r²SCAN+rVV10 run on monoclinic C8H8Br2 (P21/c) finished: √⟨u²⟩ per Cartesian component for C at 0 K = 0.067 Å, √⟨u²⟩ per Cartesian component for H at 0 K = 0.153 Å, √⟨u²⟩ per Cartesian component for Br at 0 K = 0.058 Å
DFT-r2SCAN run on orthorhombic lithium antimonate (Pnna) finished: √⟨u²⟩ per Cartesian component for Li at 0 K = 0.091 Å, √⟨u²⟩ per Cartesian component for Sb at 0 K = 0.029 Å, √⟨u²⟩ per Cartesian component for O at 0 K = 0.054 Å
DFT-r2SCAN run on monoclinic Sr2YAg5S6 (C2/m) finished: √⟨u²⟩ per Cartesian component for Ag at 0 K = 0.052 Å, √⟨u²⟩ per Cartesian component for Sr at 0 K = 0.045 Å, √⟨u²⟩ per Cartesian component for Y at 0 K = 0.041 Å, √⟨u²⟩ per Cartesian component for S at 0 K = 0.054 Å
DFT-r2SCAN run on tetragonal Sr4PbO5 (I4) finished: √⟨u²⟩ per Cartesian component for Sr at 0 K = 0.040 Å, √⟨u²⟩ per Cartesian component for Pb at 0 K = 0.038 Å, √⟨u²⟩ per Cartesian component for O at 0 K = 0.064 Å
DFT-r2SCAN run on monoclinic Cs2S2O3·H2O (C2/m) finished: √⟨u²⟩ per Cartesian component for Cs at 0 K = 0.050 Å, √⟨u²⟩ per Cartesian component for H at 0 K = 0.154 Å, √⟨u²⟩ per Cartesian component for S at 0 K = 0.057 Å, √⟨u²⟩ per Cartesian component for O at 0 K = 0.079 Å
r²SCAN+U run on monoclinic Mg(VO)2(PO4)2 (P21/c) finished: √⟨u²⟩ per Cartesian component for Mg at 0 K = 0.051 Å, √⟨u²⟩ per Cartesian component for V at 0 K = 0.037 Å, √⟨u²⟩ per Cartesian component for P at 0 K = 0.038 Å, √⟨u²⟩ per Cartesian component for O at 0 K = 0.057 Å
r²SCAN+rVV10 run on orthorhombic ordered Hg0.5Zn0.5Se (Pmn21) finished: √⟨u²⟩ per Cartesian component for Hg at 0 K = 0.052 Å, √⟨u²⟩ per Cartesian component for Zn at 0 K = 0.051 Å, √⟨u²⟩ per Cartesian component for Se at 0 K = 0.047 Å
DFT-r2SCAN run on Heusler Co2VSi finished: √⟨u²⟩ per Cartesian component for Co at 0 K = 0.039 Å, √⟨u²⟩ per Cartesian component for V at 0 K = 0.038 Å, √⟨u²⟩ per Cartesian component for Si at 0 K = 0.046 Å
DFT-r2SCAN run on TaW (Imma) finished: √⟨u²⟩ per Cartesian component for Ta at 0 K = 0.026 Å, √⟨u²⟩ per Cartesian component for W at 0 K = 0.026 Å
DFT-r2SCAN run on orthorhombic bismuth niobate finished: √⟨u²⟩ per Cartesian component for Bi at 0 K = 0.032 Å, √⟨u²⟩ per Cartesian component for Nb at 0 K = 0.032 Å, √⟨u²⟩ per Cartesian component for O at 0 K = 0.061 Å
DFT-r2SCAN run on orthorhombic ZrNb2C2 (Immm) finished: √⟨u²⟩ per Cartesian component for Zr at 0 K = 0.034 Å, √⟨u²⟩ per Cartesian component for Nb at 0 K = 0.030 Å, √⟨u²⟩ per Cartesian component for C at 0 K = 0.051 Å
DFT-r2SCAN run on monoclinic GdMoO4F (P21/c) finished: √⟨u²⟩ per Cartesian component for Gd at 0 K = 0.032 Å, √⟨u²⟩ per Cartesian component for Mo at 0 K = 0.035 Å, √⟨u²⟩ per Cartesian component for O at 0 K = 0.062 Å, √⟨u²⟩ per Cartesian component for F at 0 K = 0.065 Å